Hf2GeSiTe2 in Pccm
functional: phonons alone in r2SCAN, at 300 K
electronic mean free path ℓ at T = 300 K calculated with r²SCAN: 17.1 nm

Ti<sub>4</sub>C<sub>3</sub> in No. 65, spin-orbit: if heavy
functional: isotropic Eliashberg theory in r2SCAN
T<sub>c</sub> from the isotropic Eliashberg equations using r2SCAN with any SOC correction applied: 0.0 K